First-principles data

Task: estimate the RPBE//rev-vdW-DF2 result for the reaction Al(CH2CHCH2)I* → Al(CH2CHCH2)* + I* on Al/Co-terminated CoAl(110) (remark: this method puts whole depositions too far uphill).
Answer: surface reaction energy ΔE, each adsorbate in its own cell -0.41 eV

Q: What does rev-vdW-DF2 give for the surface reaction RuO2_ads → RuO_ads + O_ads on Ru(0001) with 5.9 × 10¹⁴ cm⁻² of preadsorbed N (supercell area of 1.02 nm²) (remark: this method puts whole depositions too far uphill)?
A: The surface reaction energy ΔE, each adsorbate in its own cell is -0.47 eV.

Q: What does RPBE//r²SCAN+rVV10 give for the reaction H(g) + H* → H2(g) (abstraction by a radical) at a surface Ge atom on H-terminated Ge(001)-(2×1) (2.56 nm² supercell) (remark: not checked against measurements)?
A: The reaction energy ΔE, separated reactants → separated products is -1.62 eV, the reaction energy ΔE, separated reactants → adsorbed products (before desorption) is -1.62 eV and the energy of desorption of the gaseous product is 0.00 eV.

Task: estimate the optB88-vdW//r²SCAN+rVV10 result for the reaction OH* + PhSH → SPh* + H2O (PhSH = benzenethiol) on a-SiO2 with an OH site density of 4.1 sites/nm² (surface cell area 1.45 nm²) (remark: not checked against measurements; one patch of a glass that a learned potential made; the slab has a lower form).
Answer: energy change of reaction from isolated reactants to adsorbed products -0.17 eV, overall reaction energy, separated reactants to separated products 0.11 eV and energy required to desorb the gaseous product 0.28 eV

Task: estimate the RPBE//rev-vdW-DF2 result for the reaction CCCHCCHO* → CCCHCCO* + H* on Cu(111) (remark: not checked against measurements).
Answer: surface reaction energy ΔE, each adsorbate in its own cell 0.35 eV

Q: What does RPBE//r²SCAN+rVV10 give for the etch step *MoO2 + *Cl → MoO2Cl(g) (the Mo is an adatom, and takes Cl from the terrace) on Mo(110) with 3.6 Cl per nm² on its terrace (1.12 nm² cell) (remark: not checked against measurements; the open-shell product is less sure)?
A: The E_rxn to the isolated products is 3.69 eV, the ΔE_des of the gaseous product is 3.64 eV and the desorption energy of the gas-phase product from its most stable adsorbed configuration found is 3.67 eV.

Q: What does RPBE//rev-vdW-DF2 give for the reaction W(C2H5)Cl4* → W(C2H4)Cl4* + H* on W(110) (remark: this method puts whole depositions too far uphill)?
A: The surface reaction energy ΔE, each adsorbate in its own cell is -0.49 eV.

Task: estimate the optB88-vdW//rev-vdW-DF2 result for SiCl* → Cl* + Si* on the Si-terminated C54-TiSi2(111) surface (remark: not checked against measurements; the surface itself rearranges).
Answer: surface reaction energy ΔE, each adsorbate in its own cell -0.01 eV

Q: What does optB88-vdW//r²SCAN+rVV10 give for the reaction O-H* + Hf(NMe2)4 → O-Hf(NMe2)3* + HNMe2 (with further changes of bonds; Hf(NMe2)4 = tetrakis(dimethylamido)hafnium) on TiN(111) with θ(O) = 1 at the next N sites and θ(H) = 1/3 on top of the O (surface cell area 0.93 nm²) (remark: not checked against measurements; other bonds change too)?
A: The overall reaction energy, separated reactants to separated products is -3.23 eV.

Q: What does rev-vdW-DF2 give for the reaction NH2* + O* → NH* + OH* on Al-terminated RuAl(100) (remark: not checked against measurements)?
A: The surface reaction energy ΔE, each adsorbate in its own cell is 0.59 eV.

Task: estimate the optB88-vdW//rev-vdW-DF2 result for SiH2N(CH3)2* dissociation into N(CH3)2* + SiH2* on ScSi(010) with a mixed Sc/Si termination (c < a < b) (remark: not checked against measurements; the program warned about an electronic state).
Answer: surface reaction energy ΔE, each adsorbate in its own cell -0.11 eV

Task: estimate the PBE0-D3(BJ) on r²SCAN+rVV10 geometries result for the reaction Si-H + NH3 → Si-NH2 + H2 of one molecule with one Si-H bond in hydrogenated amorphous SiC with 42 atomic percent hydrogen (simulated as Si40C44H60) (at one 1.48 Å bond picked as typical, with the attacked Si bonded to 1 H, 1 C and 2 Si, and the leaving H to 1 Si) (remark: the same calculation in r2SCAN+rVV10 missed its lab check on reaction energies; the glass is a bond-switching model).
Answer: energy of reaction (referenced to the free gas and pristine glass, with the byproduct desorbed to the gas phase, negative when favorable) 0.33 eV

Task: estimate the rev-vdW-DF2 on r²SCAN+rVV10 geometries result for the reaction P-O + HCl → P-Cl + H-O of one molecule with one P-O bond in phosphosilicate glass with one P to eight Si (modelled as Si32P4O74) (lowest found in a search over such bonds) (remark: the same calculation in r2SCAN+rVV10 missed its lab check on reaction energies; the glass is a bond-switching model).
Answer: reaction energy relative to the gas-phase molecule and the pristine glass (negative = exothermic) -0.25 eV

Task: estimate the optB88-vdW//rev-vdW-DF2 result for Ta(NH)F2(ads) → TaF2(ads) + NH(ads) on ε-TaN(10-11) (N termination) (remark: this method puts whole depositions too far uphill).
Answer: surface reaction energy ΔE, each adsorbate in its own cell 0.21 eV

Q: What does r²SCAN+rVV10//rev-vdW-DF2 give for CH3C(CH)CH* dissociation into CH3CCH* and CH* on the Al/Ni-terminated NiAl(110) surface (remark: not checked against measurements)?
A: The surface reaction energy ΔE, each adsorbate in its own cell is 0.09 eV.

Task: estimate the RPBE//rev-vdW-DF2 result for CHCH(C)O(a) → CHCHO(a) + C(a) on the iridium (211) surface (remark: not checked against measurements).
Answer: surface reaction energy ΔE, each adsorbate in its own cell -0.94 eV